When AgAuSn8 (space group C222, No. 21) is calculated with optB88-vdW, the density of states within about 0.2 eV of the Fermi level is 0.489 states/eV per atom. We ran PBE on CoGe4NiPd2 (space group Pm, No. 6) and found that its density of states within about 0.2 eV of the Fermi level is 0.334 states/eV per atom. We ran PBE on CeOTe (space group P3m1, No. 156) (-0.8% biaxial strain in the (11-20) plane) (remark: doubtful) and found that its density of states within about 0.2 eV of the Fermi level is 0.728 states/eV per atom and its spin polarisation near the Fermi level is 28.74 %. When Ga4As3Bi (space group Pmm2) (+1.5% biaxial strain in the (001) plane, other dimensions held) is calculated with LAK, the density of states within about 0.2 eV of the Fermi level is 0.005 states/eV per atom. When CuPTe2 (space group R-3m) is calculated with r2SCAN+D3(BJ)-ATM+SOC, the density of states within about 0.2 eV of the Fermi level is 0.343 states/eV per atom. We ran PBE on TaVO4 (space group Cmmm) (on the lattice of TaNbO4) and found that its density of states within about 0.2 eV of the Fermi level is 0.420 states/eV per atom and its spin polarisation near the Fermi level is 82.44 %. When Mg2Pb2SeTe3 (space group Pmmm, No. 47) is calculated with r2SCAN, the density of states within about 0.2 eV of the Fermi level is 0.024 states/eV per atom. We ran revPBE on FeIr3 (space group Pm-3m, No. 221) (remark: not the ground state) and found that its density of states within about 0.2 eV of the Fermi level is 1.152 states/eV per atom, its spin polarisation near the Fermi level is 33.70 %, its shear modulus (Hill average) is 155.9 GPa, its Young's modulus (Hill average) is 393.1 GPa, its elastic constant C11 is 425.7 GPa and its elastic constant C12 is 197.6 GPa. We ran SCAN on C2MoTa (space group R-3m, No. 166) (at 9 GPa) and found that its density of states within about 0.2 eV of the Fermi level is 0.413 states/eV per atom and its mean Fermi velocity is 6.125 10⁵ m/s. When MgInGe (space group F-43m) is calculated with r2SCAN, the density of states within about 0.2 eV of the Fermi level is 0.608 states/eV per atom and the mean Fermi velocity is 7.903 10⁵ m/s. When BaMg2Pb2 (space group P4/nmm, No. 129) is calculated with TPSS (remark: doubtful), the density of states within about 0.2 eV of the Fermi level is 0.233 states/eV per atom. We ran LDA on 1T-Cl2Fe (space group P-3m1, No. 164) (-3% biaxial strain in the (0001) plane) and found that its density of states within about 0.2 eV of the Fermi level is 0.705 states/eV per atom, its mean Fermi velocity is 1.695 10⁵ m/s, its spin polarisation near the Fermi level is -100 % and its largest spin moment on one atom is 3.418 μB. Measurements on unstrained Cl2Fe (R-3m) find an ordered moment of 4.2 μB (for Fe, 4.2 K).